Calculated properties

Compound, System, Theory, Remark, Result
gas-phase reaction MoOF4 + Si(OSiH3)3 → MoF4 + Si(O)(OSiH3)3, "second reactant: a molecular model of an E′ centre, which is a threefold Si with an unpaired electron; surface modeled: silica", PBE0-D3(BJ)//ωB97X-D3(BJ), "not checked against measurements; the pair has a much lower bound form, so the molecule may stay on the site instead", ΔH_rxn at 298 K 71.2 kJ mol⁻¹
gas-phase reaction WOF4 + CH3CH2OH → WO(CH3CH2O)F3 + HF, -, PBE0-D3(BJ)//ωB97X-D3(BJ), the same calculation in ωB97M-V missed its lab check on transition metals' reaction enthalpies, ΔH_rxn at 298 K -3.2 kJ mol⁻¹
the gas-phase ligand exchange Nb(N(CH3)2)5 + Al(CH3)3 → Nb(N(CH3)2)4(CH3) + Al(N(CH3)2)(CH3)2, -, PW6B95-D3(BJ)//ωB97X-D3(BJ), not checked against measurements, ΔH_rxn at 298 K -5.2 kJ mol⁻¹
exchange reaction MoI4(g) + SiCl4(g) → MoClI3(g) + SiCl3I(g), -, PBE0-D3(BJ)//ωB97X-D3(BJ), not checked against measurements, ΔH_rxn at 298 K 26.8 kJ mol⁻¹
gas-phase abstraction Ru(cod)(CO)3 + O → Ru(cyclo[CH2CH2CHCHCH2CHCHCH])(CO)3 + OH, "cod: 1,5-cyclooctadiene", PW6B95-D3(BJ)//ωB97X-D3(BJ), the same calculation in ωB97M-V missed its lab check on transition metals' reaction enthalpies, ΔH_rxn at 298 K -83.3 kJ mol⁻¹
gas-phase protolysis of the zirconium complex Zr(N(CH3)2)4 by CH3OH to give Zr(N(CH3)2)3(CH3O) + HN(CH3)2, -, ωB97M-V//ωB97X-D3(BJ), this method missed its lab check on transition metals' reaction enthalpies, ΔH_rxn at 298 K -72.3 kJ mol⁻¹; ΔG of reaction at 100 °C and 1 bar -78.2 kJ mol⁻¹; ΔG of reaction at 200 °C and 1 bar -79.4 kJ mol⁻¹; ΔG of reaction at 300 °C and 1 bar -80.6 kJ mol⁻¹; ΔG of reaction at 400 °C and 1 bar -81.7 kJ mol⁻¹
gas-phase reaction InCl2I + HI → InClI2 + HCl, -, PBE0-D3(BJ)//ωB97X-D3(BJ), -, ΔH_rxn at 298 K -32.4 kJ mol⁻¹
gas-phase reaction CoCp(CO)2 + Si(OH)(OSiH3)3 → Co(OH)(CO)2 + Si(OSiH3)3(cyclo[CHCHCHCHCH]), second reactant: a molecular model of a lone silanol; surface modeled: silica, PW6B95-D3(BJ)//ωB97X-D3(BJ), not checked against measurements, ΔH_rxn at 298 K 223.2 kJ mol⁻¹
oxidative addition reaction CoCl2 + CH4 → CoH(CH3)Cl2 in the gas phase, -, PBE0-D3(BJ)//ωB97X-D3(BJ), "the same calculation in ωB97M-V missed its lab check on transition metals' reaction enthalpies; spin-contaminated; a species has a lower, rearranged form", ΔH_rxn at 298 K 214.9 kJ mol⁻¹
gas-phase abstraction Rh(EtCp)(chd) + CH3 → Rh(cyclo[C(CHCH3)CHCHCHCH])(chd) + CH4, "chd: 1,3-cyclohexadiene", PW6B95-D3(BJ)//ωB97X-D3(BJ), the same calculation in ωB97M-V missed its lab check on transition metals' reaction enthalpies, ΔH_rxn at 298 K -77.4 kJ mol⁻¹
gas-phase reaction HfCpCl3 + B(OH)(OSiH3)2 → Hf(OB(OSiH3)2)Cl3 + CpH, second reactant: a molecular model of boron's hydroxyl; surface modeled: silica, CCSD(T)//ωB97X-D3(BJ), "not checked against measurements; the new group bends back onto the metal, which a surface may not allow", ΔH_rxn at 298 K 14.4 kJ mol⁻¹
the gas-phase protolysis Hf(NH2)2Cl2 + NH3 → Hf(NH2)3Cl + HCl, -, ωB97M-V//ωB97X-D3(BJ), this method missed its lab check on transition metals' reaction enthalpies, ΔH_rxn at 298 K 91.2 kJ mol⁻¹; ΔG of reaction at 100 °C and 1 bar 93.9 kJ mol⁻¹; ΔG of reaction at 200 °C and 1 bar 93.9 kJ mol⁻¹; ΔG of reaction at 300 °C and 1 bar 93.6 kJ mol⁻¹; ΔG of reaction at 400 °C and 1 bar 93.0 kJ mol⁻¹